DFT results

We ran PBEsol on CoMg13 (#12) and found that its density of states within about 0.4 eV of the Fermi energy is 0.417 states/eV per atom.

We ran r2SCAN+D3(BJ) on a neutral yttrium-on-indium antisite (Y_In) in In2ZnY (#123) (calculated in a cell of 32 atoms) and found that its density of states within about 0.4 eV of the Fermi energy is 0.394 states/eV per atom.

We ran HSE06 on rhenium at the manganese position (Re_Mn) in Ir7Mn4Ge6 (#229) (site fraction 1/8) (remark: not the ground state) and found that its density of states within about 0.4 eV of the Fermi energy is 0.273 states/eV per atom, its spin polarization near the Fermi level is 15.19 %, its net spin magnetisation per cell is 36.5 μ_B and its largest on-site spin moment is 4.511 μ_B.

When titanium at the tantalum position (Ti_Ta) in FeTaSi (#62) (site fraction 1/8) is calculated with r2SCAN, the density of states within about 0.4 eV of the Fermi energy is 0.630 states/eV per atom.

We ran r2SCAN on Zn5Pd2Ir (#139) and found that its density of states within about 0.4 eV of the Fermi energy is 0.279 states/eV per atom.

When a neutral thorium vacancy (V_Th) in C15 Os2Th (calculated in a cell of 24 atoms) is calculated with SCAN, the density of states within about 0.4 eV of the Fermi energy is 0.933 states/eV per atom.

When Al3Sc5 (#123) is calculated with PBEsol, the density of states within about 0.4 eV of the Fermi energy is 0.893 states/eV per atom.

We ran PBEsol+SOC on manganese at the magnesium position (Mn_Mg) in D019 YMg3 (site fraction 1/18) and found that its density of states within about 0.4 eV of the Fermi energy is 0.816 states/eV per atom, its net spin magnetisation per cell is 3.533 μ_B, its largest on-site spin moment is 3.800 μ_B and its magnitude of the largest atomic orbital magnetic moment is 0.014 μ_B.

When Al5CuIr4 (#123) is calculated with HSE06, the density of states within about 0.4 eV of the Fermi energy is 0.170 states/eV per atom.

When Co4NiPtAl6 (C2/m) is calculated with r2SCAN, the density of states within about 0.4 eV of the Fermi energy is 0.321 states/eV per atom, the spin polarization near the Fermi level is 34.23 %, the Voigt–Reuss–Hill shear modulus is 104.8 GPa, the aggregate Young's modulus Y (VRH) is 263.6 GPa, the largest on-site spin moment is 0.847 μ_B and the mixing energy relative to Co2PtAl3 and Co2NiAl3 in the Cmmm structure is -19.78 meV/atom.

We ran r2SCAN on Fe3MnHf4 (#123) and found that its density of states within about 0.4 eV of the Fermi energy is 0.441 states/eV per atom, its spin polarization near the Fermi level is -40.24 % and its largest on-site spin moment is 0.715 μ_B.

When sulfur at the nitrogen position (S_N) in GaInSc4N2 (#187) (site fraction 1/8) is calculated with MS-B86bl, the density of states within about 0.4 eV of the Fermi energy is 0.460 states/eV per atom.